## Ag3Au3TaNbS8 (C222)
BLYP results
hole mass (harmonic mean over directions): 0.746 m_e
energy of mixing from Ag6TaNbS8 and Au6TaNbS8 in the P-4m2 structure: 2.253 meV/atom

## Li4TeSeS4 (C2/m)
r2SCAN results
hole mass (harmonic mean over directions): 0.972 m_e